First-principles data

crystal  symmetry  case  theory  remark  result
Rh thermal ALD on Rh(111) with Rh(C₂H₄)₂(acac) as precursor and H₂O₂ as co-reactant  -  doses: 10 Pa for 2 s then 100 Pa for 10 s, with 5 s purges, acac: acetylacetonate  a mean-field microkinetic model on RPBE//rev-vdW-DF2 (worse than guessing on published processes)  this model missed its lab check; the model has no sink for the precursor's carbon, so any that stays limits growth; no growth of Rh; that may be false, as this functional puts deposition too far uphill  net areal density of Rh atoms added per cycle at 100 °C 0.00 atoms/nm²; net areal density of Rh atoms added per cycle at 400 °C -0.083 atoms/nm²
hydroxylated α-cristobalite SiO₂(101) (single silanols, 4.9 OH/nm²)  -  band of the skeletal bend at Hf bonded to three N and two O (mixed with the skeletal bend at N bonded to two C and Hf; torsion of CH3 bonded to N; one mode per cell) at the reacting site after the step O-H* + Hf(NEtMe)4 → O-Hf(NEtMe)3* + HNEtMe, 1.6 nm² cell  rev-vdW-DF2  not checked against measurements; the product may have lower forms; less sure, as it couples to atoms that were held  infrared intensity per cell for polarization perpendicular to the surface 4.4 km/mol
oxygen vacancy in TiN(001)/m-HfO₂(010)/TiN(001) stack with oxygen content raised by 7.5 atoms per nm²  -  4.4 Å from the electrode's outer plane at interface 2, in the monoclinic HfO2, at a site bonded to 3 Hf, 9.4×10¹³ per cm²  LAK  one site in one model; only its sign was checked against measurements  shift of the metal/oxide barrier for electrons (positive toward higher effective work function) -0.54 eV
amorphous HfO2 with 6.7 OH per nm²  -  reaction Ti(NMe2)4 → Ti(NMe2)3* + NMe2* (Ti(NMe2)4 = tetrakis(dimethylamido)titanium), 1.19 nm² cell, gas at 10 Pa  transition-state theory on rev-vdW-DF2//r²SCAN+rVV10  this method missed its lab check on sticking probabilities; a lower path may exist; includes a rearrangement of the surface; one patch of a glass that a learned potential made; with estimated vibrations  log10 of the surface reaction rate constant relative to the adsorbed state, k in s⁻¹, T = 250 °C 1.6
the gas-phase dissociative ionization e⁻ + BH(NMe3) → BH⁺ + NMe3 + 2 e⁻  -  -  ωB97M-V//ωB97X-D3(BJ)  not checked against measurements; a ground state's spin is unsure  thermodynamic threshold (T = 0 K) 10.80 eV
monoclinic ordered Hf₀.₅Zr₀.₅O₂  Pc, #7  Al(Zr) defect, polar orthorhombic phase, Hf and Zr in alternate (001) planes, charge +1, spin 1, about C1 symmetry, nucleus: O with 1 Al at 1.93 Å, 2 Hf at 2.13 to 2.42 Å and 1 Zr at 2.32 Å, 2.7 Å from the atom with the most spin  PBEsol on HSE06 geometries  a lower, rearranged state exists  a_iso(¹⁷O) -1.04 MHz; anisotropic ¹⁷O hyperfine coupling constant b (A∥ = a + 2b) -4.45 MHz; spin density integrated over the atom's Voronoi cell 0.057 electrons
bare Ru(0001)  -  reaction Hf(NMe2)4 → C8H23HfN4* + H* (by C-H scission; Hf(NMe2)4 = tetrakis(dimethylamido)hafnium) at a full inhibitor layer of butanoic acid (bound by nPrCOOH → C4H7O2* + ½ H2; 6.3 per nm²), 1.57 nm² cell, gas at 10 Pa  transition-state theory on rev-vdW-DF2//r²SCAN+rVV10  not checked against measurements; from a constrained structure, not a true saddle; the final products' energy is unknown; the inhibitors move aside, over an unknown barrier; with estimated vibrations  log10(net TOF / s⁻¹) at 150 °C, without competing reactions -90.5; log10(net TOF / s⁻¹) at 250 °C, without competing reactions -74.5; log10(net TOF / s⁻¹) at 350 °C, without competing reactions -63.6
reaction of adsorbed RhCl(CO)₂ with adsorbed H to form adsorbed Rh(CO)₂ and HCl on silicon-terminated RhSi(011) (MnP-type structure with b < a < c)  -  -  rev-vdW-DF2  this method puts whole depositions too far uphill  surface reaction energy ΔE, each adsorbate in its own cell 0.68 eV
amorphous InGaZnO4 of low density (5.53 g/cm³)  -  Ga atom (bonded to 4 O; 3.45 Å from the defect) at an O vacancy holding one H (charge +1; as H on metal; the missing O was bonded to 1 Ga and 2 Zn; nearest metals Ga at 1.7 Å, Zn at 1.8 Å, Zn at 2.4 Å, Zn at 3.3 Å and Zn at 3.4 Å)  r2SCAN meta-GGA  not checked against measurements; a learned potential made the glass; without the cell's charged background, about 0.2 eV higher per unit of positive charge; with the core hole its sign may differ  ΔEB(Ga 1s, initial state) with respect to the pristine-film Ga average 0.23 eV; initial-state Ga 1s core-level shift (CLS) from the same atom's binding energy in the pristine structure 0.14 eV
amorphous In-Ga-Zn-O (In:Ga:Zn = 5:1:6)  -  O atom (bonded to 2 In and 2 Zn at 1.98 to 2.27 Å), defect-free, quenched sample 3  r2SCAN meta-GGA  such values missed their lab check; a learned potential made the glass; the sign means little, as η is near 1  nuclear quadrupole coupling constant C_Q of ¹⁷O 2.66 MHz; electric field gradient asymmetry parameter 0.91
surface reaction CH₂N(ads) → CH₂(ads) + N(ads) on TiN(100) with mixed N/Ti termination  -  -  harmonic transition-state theory on r²SCAN+rVV10//rev-vdW-DF2  the same calculation in rev-vdW-DF2 missed its lab check on barriers; a much lower path may exist  log10 of the rate constant of the forward reaction in s⁻¹ at 200 °C -16.9; log10 of the rate constant of the forward reaction in s⁻¹ at 300 °C -11.8; log10 of the rate constant of the forward reaction in s⁻¹ at 400 °C -8.3; common logarithm of the rate constant of the back reaction in s⁻¹ per site, at 300 °C and unit coverages 6.6
fluorinated β-Ga2O3(010), with 2.9 terminal F and 8.7 bridging F per nm²  -  etch step HBr(g) → Br (on 1 Ga) + H (on 1 O) (HBr splitting its H-Br bond, starting over Ga and O), 1.37 nm² cell  HSE06-D3(BJ)//r²SCAN+rVV10  not checked against measurements; the surface is metastable, as it has a lower form  adsorption energy of the pre-reaction complex (negative if exothermic) -0.68 eV; reaction energy from separated reactants to product -0.79 eV; energy of the same dissociation (from the separated reactants to its lowest product found, which may be bonded otherwise than in the equation) -1.17 eV
self-trapped holes (a peroxide at charge +2) in amorphous In2O3  -  on atoms within a few Å of an O site at the top of the valence band, originally bonded to In at 2.09 Å, In at 2.15 Å, In at 2.25 Å  r2SCAN meta-GGA  a learned potential made the glass; not checked against measurements, and a related check on crystals missed; a single hole may be bound too weakly; one site in one model; includes a lasting rearrangement of the glass  charge-state transition level (2+/1+) under the CBM 0.72 eV; charge-state transition level (1+/0) under the CBM 1.00 eV; charge-state transition level (2+/1+) referenced to the VBM 0.46 eV; charge-state transition level (1+/0) referenced to the VBM 0.18 eV
intralayer S interstitial in free-standing monolayer TiS₃  -  -  r²SCAN+rVV10 + spin-orbit coupling  the same atoms are lower as another defect; such values missed their lab check  charge-state transition level (2+/1+) referenced to the VBM -0.56 eV; charge-state transition level (2+/1+) under the CBM 1.08 eV; CTL (+2/+1) w.r.t. vacuum -6.15 eV; charge-state transition level (1+/0) referenced to the VBM -0.01 eV; charge-state transition level (1+/0) under the CBM 0.53 eV; CTL (+1/0) w.r.t. vacuum -5.59 eV
H-terminated Si(100)-(2×1) (one H per dimer atom)  -  C atom (in C5H3F6O2; bonded to 2 C and O) of reacted hexafluoroacetylacetone (enol) (turned into C5H3F6O2 (with H from the slab, on Si)), coverage 0.85 per nm²  r²SCAN ΔSCF on r²SCAN+rVV10 geometries  its lab check passed, but had no case like this; other products may be lower  C 1s binding energy (referenced to the vacuum level of the adsorbate-free surface, calibrated to one measured line) 291.62 eV
an O vacancy with added 2 F near the interface of amorphous Al2O3 on amorphous InGaZnO4  -  6.6 Å into the amorphous InGaZnO4 from interface 2  HISS  one site in one model; includes a wider rearrangement of the stack; not checked against measurements  energy released on binding 2 free F atoms at constant charge 0 9.08 eV; total energy gain from adding 2 free F atoms, with the Fermi level at the bottom of the conduction band of amorphous InGaZnO₄ 9.08 eV